Computed values

monoclinic C14H14N2O6Sn [C2/c] by r2SCAN+rVV10 => me* (6° from a*) 21 m_0, effective mass of electrons along the crystallographic b axis 23 m_0
BeMoN2 [P63mc] by HSE06 => theoretical band gap Eg 1.47 eV
orthorhombic IrRh2V [Ama2] by r2SCAN => modulus of elasticity in shear 159 GPa, modulus of elasticity 407 GPa, Poisson's ratio σ 0.28, crystal density 13.8 g/cm3, incompressibility K 302 GPa, universal elastic anisotropy (AU) 0.17
tetragonal Cu3GaSe4 [I-42m] by r2SCAN => number of electrons in occupied 3d states per Cu atom 9.6, occupied Cu 3d band centre relative to EF -2.34 eV, number of electrons in occupied 4s states per Ga atom 1.1, occupied Ga 4s band centre relative to EF -7.49 eV, number of electrons in occupied 4p states per Ga atom 1.7, number of electrons in occupied 4p states per Se atom 4.7
Fe4OF7 [Cm] by HSE06 => theoretical band gap Eg 1.86 eV
Li3CeSc2Te6 [C2/m] by r2SCAN+rVV10 shifted to the HSE06 gap => refractive index at 589 nm normal to the ab plane 2.90, refractive index at 589 nm in a direction 19° from the b axis 3.16, refractive index at 589 nm for light polarized at 19° to a 3.17
Sr2Ag4Ga3Ge [P-4m2] by r2SCAN => number of electrons in occupied 4d states per Ag atom 9.7, occupied Ag 4d band centre relative to EF -5.28 eV, number of electrons in occupied 4s states per Ga atom 1.5, occupied Ga 4s band centre relative to EF -6.20 eV, number of electrons in occupied 4p states per Ga atom 2.6, occupied Ga 4p band centre relative to EF -2.34 eV
tetragonal HfNbTiZr [P4mm] by r2SCAN => theoretical band gap with SOC 0.00 eV
monoclinic C10H6Cd2Cl4CuN4O4 [C2/c] by r2SCAN+rVV10 => avg. Bader vol. (Cl) 31.4 Å³
tetragonal Pt6SbV [P4/mmm] by r2SCAN => real dielectric function ε1(633 nm) 9.4, optical dielectric constant (imaginary part, 633 nm) 34
NiIr2Zn [C2/m] by r2SCAN => average net Bader charge per Ni atom 0.26 e, average net Bader charge per Ir atom -0.41 e, average net Bader charge per Zn atom 0.55 e
Ag6InGa5 [C2/m] by r2SCAN => electric field gradient Vzz at In -9.37 ×10²¹ V/m², quadrupole asymmetry parameter for indium 0.40, absolute value of eQV_zz/h at the indium nucleus 175 MHz, highest ν_NQR(In) 28.8 MHz
Cs2CuPdCl6 [I4/mmm] by r2SCAN+U+rVV10 => maximum integrated spin magnetization within an atomic sphere 0.36 Bohr magnetons
YMnInTe3 [Cmcm] by r2SCAN+rVV10 => separation of the two highest valence bands in the VBM spin channel 0.31 eV
monoclinic Br6CeIn3 [P21/c] by r2SCAN+U => E_hull 35 meV/atom, crystal density 4.32 g/cm3
hexagonal GeIr2Mg4Sn [P-6m2] by r2SCAN => number of electrons in occupied 5d states per Ir atom 8.5, occupied Ir 5d band centre relative to EF -2.63 eV, number of electrons in occupied 5s states per Sn atom 1.5, occupied Sn 5s band centre relative to EF -8.20 eV, number of electrons in occupied 5p states per Sn atom 3.4, occupied Sn 5p band centre relative to EF -3.46 eV
orthorhombic AsO4P [Pnma] by r2SCAN+rVV10 => bulk elastic modulus 44 GPa
rhombohedral Au6SnZn12 [R-3m] by r2SCAN => interband part of Im ε(ω) at a photon energy of 3 eV 7.5, interband part of Im ε(ω) at a photon energy of 5 eV 3.3
orthorhombic O9Te2V2 [Fdd2] by r2SCAN => B/G 1.45, longitudinal wave speed cL 3.97 km s⁻¹, shear-wave speed cs 2.38 km s⁻¹, average elastic wave velocity vm 2.63 km s⁻¹, Debye temp. 330 K, lower limit of lattice thermal conductivity 0.86 W/mK
tetragonal Br6NbRb2 [I4/mmm] by r2SCAN+rVV10 => formation energy per atom -1.53 eV per atom
tetragonal As2Ni2Sr [P4/nmm] by r2SCAN => partial DOS of Sr 4d states at EF per eV and Sr atom 0.35, partial DOS of Ni 3d states at EF per eV and Ni atom 0.85, partial DOS of As 4s states at EF per eV and As atom 0.055, partial DOS of As 4p states at EF per eV and As atom 0.45
monoclinic GaIr [C2/m] by r2SCAN => real dielectric function ε1(633 nm) -1.5, optical dielectric constant (imaginary part, 633 nm) 24
orthorhombic potassium barium hexanitrocuprate(II) (K2BaCu(NO2)6) [Fmmm] by r2SCAN+U => magnetization 0.037 T
tetragonal K2LiO4Ta [I-4] by r2SCAN => in-plane (ab) electron effective mass 0.57 m_0, effective mass of electrons along the crystallographic c axis 0.65 m_0
monoclinic Mg3Pt4Sc2 [C2/m] by r2SCAN => stiffness coefficient c46 -14.7 GPa
Ag3NiF6 [P21/c] by r2SCAN+U => stiffness coefficient c46 7.7 GPa
TiMoNi6 [Pmm2] by r2SCAN => atomic volume 11.5 Å3/atom
ScZrGaAl [P2/m] by r2SCAN => avg. Bader vol. (Sc) 12.4 Å³, avg. Bader vol. (Zr) 17.5 Å³, avg. Bader vol. (Ga) 23.5 Å³, avg. Bader vol. (Al) 22.3 Å³
rhombohedral DyLa3O6 [R-3] by r2SCAN => dNN(Dy–O) 2.27 Å, dNN(La–O) 2.37 Å
monoclinic BaF7MgMo [P21/c] by r2SCAN+U => absolute value of eQV_zz/h at the magnesium nucleus 5.31 MHz, highest ν_NQR(Mg) 1.56 MHz, electric field gradient Vzz at Mo -1.90 ×10²¹ V/m², quadrupole asymmetry parameter for molybdenum 0.92, absolute value of eQV_zz/h at the molybdenum nucleus 1.01 MHz, highest ν_NQR(Mo) 0.270 MHz
SrCaSe2 [R-3m] by r2SCAN+rVV10 => theoretical band gap Eg 2.50 eV
monoclinic K2PbPuS4 [P2/m] by r2SCAN+rVV10 => dNN(Pu–S) 2.67 Å, dNN(Pb–S) 2.94 Å, dNN(K–S) 3.11 Å